DFT results

compound	space group	case	theory	remark	result	observed
Al4P2AsSb	Pm	Ge substituting for As, 1 in 4	PBE	doubtful	substitution energy 1.44 eV	-
TiVSi4	F222	-	PBE	-	density of states within about 0.2 eV of the Fermi level 0.328 states/eV per atom	-
β-Ge₃N₄	P6₃/m, no. 176	Fᵢ[0], 28-atom supercell	PBE	-	largest shift of a host atom 0.351 Å	-
Pb1 Se1	-	(001) surface slab, thickness ≈ 9 Å, Sr substituted for the outermost Pb	PBE	-	calculated band gap 1.29 eV	-
orthorhombic ordered Ge₀.₅Si₀.₅O₂	C222₁, no. 20	Geᵢ[0], 24-atom supercell	PBEsol	-	largest shift of a host atom 0.845 Å	-
TiGeSi	C2/c	(001) surface, 4.4 Å film	PBE	-	work function 3.86 eV	-
trigonal S1 Se1 Sn1	P3m1, no. 156	2D sheet, 4-layer stack	HSE06@PBE	doubtful	electron affinity 5.40 eV	-
MgCd2Zn3O6	P31m	(10-10) surface, 15.3 Å film	r²SCAN	-	ionization energy 5.82 eV	-
Si2 Zr1	-	(110) surface slab, thickness ≈ 7 Å, Ta substituted for the outermost Zr	PBEsol	-	mean distance to the nearest neighbour 2.501 Å; height between the outermost atoms 5.620 Å; distance from a replaced site to the nearest atom of the rest of the film 2.495 Å	-
CdCl2	R-3m	sheet, 1 layer	HSE06	-	electron affinity 3.49 eV	-
rhombohedral Al2 Ru4 Ta1 Ti1	R-3m, no. 166	-	r²SCAN	-	density of states within about 0.2 eV of the Fermi level 0.535 states/eV per atom	-
monoclinic Bi1 Sb5 Te9	Cm, no. 8	2D sheet, 1 ML	r2SCAN+D3(BJ)	-	hole mass (harmonic mean over directions) 0.479 m_e	-
rhombohedral Al1 Cd1 In1 O4	R3m, no. 160	with +1.5% equibiaxial strain parallel to (0001) in the ordered crystal's frame	r²SCAN	-	calculated widest gap near the Fermi level 1.561 eV; calculated gap between filled and empty levels 1.561 eV	-
orthorhombic Ga1 In2 P3	Imm2, no. 44	(010) facet, d_slab = 6.1 Å	MACE-MPA-0+D3(BJ) (machine-learned potential)	-	surface energy 0.86 J/m2	-
ZrSnS4	P2/m	-	PET-OMat-S+D3(BJ) (machine-learned potential)	-	volume 22.3 Å³/atom	-
tetragonal WO₃	P4/ncc, no. 130	(100) facet, d_slab = 10.5 Å	vdW-DF-cx	doubtful: it includes the strain energy of another functional's geometry	surface energy 1.06 J/m2	-
cubic ZnSe	-	(110) facet, d_slab = 11.9 Å	Stillinger-Weber (force field)	-	surface energy 0.95 J/m2	surface energy = 0.6 J/m² ((110) face, fracture energy, fracture experiments)
bcc Fe	Im-3m, no. 229	Nb(Fe), 1/32 substitution	PBEsol	-	substitution energy -0.14 eV	-
minrecordite CaZnC₂O₆	-	Al(C), 1/8 substitution	r2SCAN+D3(BJ)	-	substitution energy -0.04 eV	-
TiPdSi2	Pmn21	-	rSCAN	-	density of states within about 0.2 eV of the Fermi level 0.399 states/eV per atom	-
rhombohedral La2 Zn17	R-3m, no. 166	Ca(La), 1/4 substitution	r²SCAN	-	density of states within about 0.4 eV of the Fermi level 0.264 states/eV per atom	-
rhombohedral Hf2 Se6 Ti1	R-3, no. 148	-	PBE+D3(BJ)	-	calculated band gap 0.00 eV	-
rhombohedral Cl3 Sc1	R-3, no. 148	2D sheet, 2-layer stack	r2SCAN+D3(BJ)	-	mean distance to the nearest neighbour 2.491 Å; height between the outermost atoms 8.745 Å; mean spacing of the layers 5.907 Å	-
monoclinic Ir1 Te2	C2/m, no. 12	(100) facet, d_slab = 10.0 Å	WC	-	density of states within about 0.2 eV of the Fermi level 0.465 states/eV per atom	-
NbMoSe4	P-6m2	neutral Mo vacancy, 24-atom cell	SCAN	-	density of states within about 0.4 eV of the Fermi level 0.671 states/eV per atom	-
Ge1 S2 Se2 Sn1	-	2D sheet	HSE06	doubtful	electron affinity 5.49 eV	-
AuCu3-type ScIn₃	Pm-3m, no. 221	(111) facet, d_slab = 12.9 Å	r²SCAN	-	work function 4.11 eV	-
cubic ordered Ba₀.₇₅Sr₀.₂₅S	Pm-3m, no. 221	Rb(Sr), 1/4 substitution	revPBE	doubtful	substitution energy 2.98 eV	-
BC8 Si	-	Vac(Si)[0], 32 atoms per supercell, pure elements as reference	SevenNet-0 (machine-learned potential)	-	defect formation energy 1.15 eV	Si (diamond, Fd-3m): vacancy formation energy = 3.85 eV
1T-PtSe2	P-3m1	sheet, 1 layer	SCAN	-	ionization energy 5.90 eV	-
TaNbAsP	Imm2	-	SevenNet-l3i5 (machine-learned potential)	-	energy of formation -0.80 eV/atom	-
hexagonal Mo1 P2	P6₃/mmc, no. 194	vanadium replacing Mo, 1/8 substitution	PET-OMat-S (machine-learned potential)	-	substitution energy -0.12 eV	-